First-principles data

| crystal | system | functional | remark | result |
|---|---|---|---|---|
| elementary step Ru(cyclo[CCHCHCHCHCH])(ads) → Ru(ads) + cyclo[CCHCHCHCHCH](ads) on the Ru(101̄1) surface | - | harmonic transition-state theory on rev-vdW-DF2 | this method missed its lab check on barriers | log10 kf(200 °C) in s⁻¹ 8.5; log10 kf(300 °C) in s⁻¹ 9.4; log10 kf(400 °C) in s⁻¹ 9.9; log10(k_rev/s⁻¹) at 300 °C, per site at unit coverages 7.6 |
| conversion of SiF* to F* + Si* on an IrSi(011) slab with Si termination (bulk axes b < a < c) | - | harmonic transition-state theory on RPBE//rev-vdW-DF2 | - | log10 kf(200 °C) in s⁻¹ 4.2; log10 kf(300 °C) in s⁻¹ 5.7; log10 kf(400 °C) in s⁻¹ 6.7; log10(k_rev/s⁻¹) at 300 °C, per site at unit coverages 4.4 |
| splitting of Mo(CH₃)Br₃* into co-products MoBr₃* and CH₃* on the (110) face of molybdenum | - | harmonic transition-state theory on rev-vdW-DF2 | this method missed its lab check on barriers; the path may rise further; only an estimate, as no saddle converged; a reactant or product has no intact minimum; further bonds break past the saddle | log10 kf(200 °C) in s⁻¹ 11.9; log10 kf(300 °C) in s⁻¹ 12.0; log10 kf(400 °C) in s⁻¹ 12.0 |
| *Ta(CH₃)₃Cl + *Al(CH₃)₂Cl₂ → *Ta(CH₃)₄Cl + *Al(CH₃)Cl₂ on Al-terminated Al₃Ta(110) | - | harmonic transition-state theory on optB88-vdW//rev-vdW-DF2 | the same calculation in rev-vdW-DF2 missed its lab check on barriers; the saddle is only one stage's, and another may be higher; DFT didn't follow the whole path | base-10 logarithm of the per-site forward rate constant in s⁻¹ at 200 °C and unit coverages -9.6; base-10 logarithm of the per-site forward rate constant in s⁻¹ at 300 °C and unit coverages -6.0; base-10 logarithm of the per-site forward rate constant in s⁻¹ at 400 °C and unit coverages -3.4; log10(k_rev/s⁻¹) at 300 °C, per site at unit coverages 1.1 |
| the reaction SiIN(CH3)2* → N(CH3)2* + SiI* on Si-terminated TiSi(210) (axes b < c < a) | - | harmonic transition-state theory on optB88-vdW//rev-vdW-DF2 | the same calculation in rev-vdW-DF2 missed its lab check on barriers | log10 kf(200 °C) in s⁻¹ 5.0; log10 kf(300 °C) in s⁻¹ 6.5; log10 kf(400 °C) in s⁻¹ 7.6; log10(k_rev/s⁻¹) at 300 °C, per site at unit coverages 11.4 |
| the reaction Ru(cyclo[C(CHCH3)CHCHCHCH])(EtCp)* → Ru(EtCp)* + cyclo[C(CHCH3)CHCHCHCH]* on Al-terminated RuAl(100) | - | harmonic transition-state theory on rev-vdW-DF2 | this method missed its lab check on barriers; a bond is so stretched that an adsorbate may be little more than its pieces | log10 kf(200 °C) in s⁻¹ 11.4; log10 kf(300 °C) in s⁻¹ 11.6; log10 kf(400 °C) in s⁻¹ 11.7 |
| SiF₂I₂* ⟶ SiFI₂* + F* at the Si-terminated (011) facet of PtSi (lattice constants b < a < c) | - | harmonic transition-state theory on optB88-vdW//rev-vdW-DF2 | the same calculation in rev-vdW-DF2 missed its lab check on barriers; a lower path, on which other bonds change too, may exist; further bonds break past the saddle | log10 kf(200 °C) in s⁻¹ 5.9; log10 kf(300 °C) in s⁻¹ 7.1; log10 kf(400 °C) in s⁻¹ 8.0; log10(k_rev/s⁻¹) at 300 °C, per site at unit coverages -4.0; log10 of the reactive sticking coefficient at 300 °C -5.0 |
| the reaction Ti(N(CH3)2)2CpN* → Ti(N(CH3)2)2(Cp)* + N* on N/Ti-terminated TiN(100) | - | harmonic transition-state theory on optB88-vdW//rev-vdW-DF2 | the same calculation in rev-vdW-DF2 missed its lab check on barriers; a much lower path may exist; DFT didn't follow the whole path | log10 kf(200 °C) in s⁻¹ -13.6; log10 kf(300 °C) in s⁻¹ -9.0; log10 kf(400 °C) in s⁻¹ -5.8; log10(k_rev/s⁻¹) at 300 °C, per site at unit coverages 5.3 |
| the reaction CHCHC* → CHC* + CH* on Si-terminated NiSi2(111) | - | harmonic transition-state theory on r2SCAN+rVV10//rev-vdW-DF2 | the same calculation in rev-vdW-DF2 missed its lab check on barriers; a much lower path may exist | log10 kf(200 °C) in s⁻¹ -17.1; log10 kf(300 °C) in s⁻¹ -11.8; log10 kf(400 °C) in s⁻¹ -8.1; log10(k_rev/s⁻¹) at 300 °C, per site at unit coverages 1.9 |
| the reaction MoCl5* → MoCl4* + Cl* on Si-terminated tetragonal MoSi2(112) precovered with 7.3 H per nm² | 1.24 nm² cell | harmonic transition-state theory on rev-vdW-DF2 | this method missed its lab check on clean surfaces' barriers; the layer rearranges into a higher form than its reference, and a lower one may exist; it may split as it lands; the surface itself rearranges; may be too fast, as any rise to the separated fragments isn't counted | log10 kf(200 °C) in s⁻¹ 7.1; log10 kf(300 °C) in s⁻¹ 8.0; log10 kf(400 °C) in s⁻¹ 8.6 |
| MoO(NH)(OH)Cl₂* dissociation to MoO(NH)Cl₂* + OH* on β-Mo₂N(001) (Mo/N termination) | - | harmonic transition-state theory on r2SCAN+rVV10//rev-vdW-DF2 | the same calculation in rev-vdW-DF2 missed its lab check on barriers | log10 kf(200 °C) in s⁻¹ 6.2; log10 kf(300 °C) in s⁻¹ 7.4; log10 kf(400 °C) in s⁻¹ 8.2; log10(k_rev/s⁻¹) at 300 °C, per site at unit coverages 4.9 |
| decomposition of surface-bound CH₃NHCH₂ to surface-bound CH₃NHCH and hydrogen adatom on Rh(111) | - | harmonic transition-state theory on optB88-vdW//rev-vdW-DF2 | the same calculation in rev-vdW-DF2 missed its lab check on barriers | log10 kf(200 °C) in s⁻¹ 8.2; log10 kf(300 °C) in s⁻¹ 9.0; log10 kf(400 °C) in s⁻¹ 9.6; log10(k_rev/s⁻¹) at 300 °C, per site at unit coverages 7.7 |
| cyclo[C(CH₃)(O)CHCHCHCH]* → CH₃C(O)CHCHCHCH* on Ir(211) | - | harmonic transition-state theory on r2SCAN+rVV10//rev-vdW-DF2 | the same calculation in rev-vdW-DF2 missed its lab check on barriers | log10 kf(200 °C) in s⁻¹ 1.8; log10 kf(300 °C) in s⁻¹ 3.8; log10 kf(400 °C) in s⁻¹ 5.3; log10 of the reverse rate constant in s⁻¹ at 300 °C 1.4 |
| H₂O* + O* → 2 OH* on the Si-terminated NbSi₂(101̄2) surface | - | harmonic transition-state theory on r2SCAN+rVV10//rev-vdW-DF2 | the same calculation in rev-vdW-DF2 missed its lab check on barriers; the surface itself rearranges | base-10 logarithm of the per-site forward rate constant in s⁻¹ at 200 °C and unit coverages 10.3; base-10 logarithm of the per-site forward rate constant in s⁻¹ at 300 °C and unit coverages 10.5; base-10 logarithm of the per-site forward rate constant in s⁻¹ at 400 °C and unit coverages 10.6 |
| CH₂CHC* → CHCHC* + H* on the Si-terminated Mo₃Si(110) surface | - | harmonic transition-state theory on RPBE//rev-vdW-DF2 | - | log10 kf(200 °C) in s⁻¹ 4.5; log10 kf(300 °C) in s⁻¹ 6.0; log10 kf(400 °C) in s⁻¹ 7.0; log10(k_rev/s⁻¹) at 300 °C, per site at unit coverages 7.8 |
| the reaction SiFI* → SiI* + F* on Si-terminated TaSi2(10-12) | - | harmonic transition-state theory on optB88-vdW//rev-vdW-DF2 | the same calculation in rev-vdW-DF2 missed its lab check on barriers; the surface itself rearranges | log10 kf(200 °C) in s⁻¹ 9.6; log10 kf(300 °C) in s⁻¹ 10.1; log10 kf(400 °C) in s⁻¹ 10.4; log10(k_rev/s⁻¹) at 300 °C, per site at unit coverages 7.3 |
| the reaction SiH3N(CH3)2* → N(CH3)2* + SiH3* on Si-terminated C54-TiSi2(111) | - | harmonic transition-state theory on r2SCAN+rVV10//rev-vdW-DF2 | the same calculation in rev-vdW-DF2 missed its lab check on barriers; only an estimate, as no saddle converged | log10 kf(200 °C) in s⁻¹ 8.2; log10 kf(300 °C) in s⁻¹ 9.0; log10 kf(400 °C) in s⁻¹ 9.5; log10(k_rev/s⁻¹) at 300 °C, per site at unit coverages 8.6; log10 of the reactive sticking coefficient at 300 °C -0.2 |
| reaction Co(acac)* → Co(CH3C(O)CHC(CH2)O)* + H* on Si-terminated CoSi2(111) | acac: acetylacetonate | harmonic transition-state theory on r2SCAN+rVV10//rev-vdW-DF2 | the same calculation in rev-vdW-DF2 missed its lab check on barriers | log10 kf(200 °C) in s⁻¹ 3.1; log10 kf(300 °C) in s⁻¹ 4.8; log10 kf(400 °C) in s⁻¹ 5.9; log10(k_rev/s⁻¹) at 300 °C, per site at unit coverages -0.9 |
| elementary step C₂H₂* + O* → CHC* + OH* on Cu(111) | - | harmonic transition-state theory on RPBE//rev-vdW-DF2 | - | base-10 logarithm of the per-site forward rate constant in s⁻¹ at 200 °C and unit coverages 2.8; base-10 logarithm of the per-site forward rate constant in s⁻¹ at 300 °C and unit coverages 4.7; base-10 logarithm of the per-site forward rate constant in s⁻¹ at 400 °C and unit coverages 6.1; log10(k_rev/s⁻¹) at 300 °C, per site at unit coverages 4.7 |
| reaction of adsorbed H₂ with adsorbed O to give adsorbed OH and adsorbed H on the Si-terminated (112) surface of tetragonal WSi₂ | - | harmonic transition-state theory on rev-vdW-DF2 | this method missed its lab check on barriers; the surface itself rearranges | base-10 logarithm of the per-site forward rate constant in s⁻¹ at 200 °C and unit coverages 2.0; base-10 logarithm of the per-site forward rate constant in s⁻¹ at 300 °C and unit coverages 3.2; base-10 logarithm of the per-site forward rate constant in s⁻¹ at 400 °C and unit coverages 4.1; log10(k_rev/s⁻¹) at 300 °C, per site at unit coverages -1.3 |
| reaction Al(CH3CH(CH2)CH3)2(iPr-amd)* → Al(CH3CH(CH2)CH3)(iPr-amd)* + CH3CH(CH2)CH3* on Al-terminated θ-CuAl2(001) | iPr-amd: N,N'-diisopropylacetamidinate | harmonic transition-state theory on r2SCAN+rVV10//rev-vdW-DF2 | the same calculation in rev-vdW-DF2 missed its lab check on barriers | log10 kf(200 °C) in s⁻¹ 1.4; log10 kf(300 °C) in s⁻¹ 3.1; log10 kf(400 °C) in s⁻¹ 4.3; log10(k_rev/s⁻¹) at 300 °C, per site at unit coverages 0.7; log10 of the reactive sticking coefficient at 300 °C -6.6 |
| *AlClF → *AlF + *Cl on the Al/Co-terminated CoAl(110) facet | - | harmonic transition-state theory on r2SCAN+rVV10//rev-vdW-DF2 | the same calculation in rev-vdW-DF2 missed its lab check on barriers; the slab's lower magnetic state isn't used | log10 kf(200 °C) in s⁻¹ 10.4; log10 kf(300 °C) in s⁻¹ 10.8; log10 kf(400 °C) in s⁻¹ 11.0; log10(k_rev/s⁻¹) at 300 °C, per site at unit coverages 8.1 |
| decomposition of surface-bound WBr₅ to surface-bound WBr₄ and bromine adatom on W(110) | - | harmonic transition-state theory on rev-vdW-DF2 | this method missed its lab check on barriers; it probably has a faster way to split; further bonds break past the saddle | log10 kf(200 °C) in s⁻¹ 12.1; log10 kf(300 °C) in s⁻¹ 12.1; log10 kf(400 °C) in s⁻¹ 12.1; log10(k_rev/s⁻¹) at 300 °C, per site at unit coverages 2.1; log10 of the reactive sticking coefficient at 300 °C 0.0 |
| the reaction SiH3OC(CH3)(CHC(CH3)(O))* → SiH2OC(CH3)(CHC(CH3)(O))* + H* on Co/Si-terminated CoSi(100) | - | harmonic transition-state theory on rev-vdW-DF2 | this method missed its lab check on barriers; a lower, chelated state may have been missed; it probably has a faster way to split | log10 kf(200 °C) in s⁻¹ 11.4; log10 kf(300 °C) in s⁻¹ 11.7; log10 kf(400 °C) in s⁻¹ 11.9 |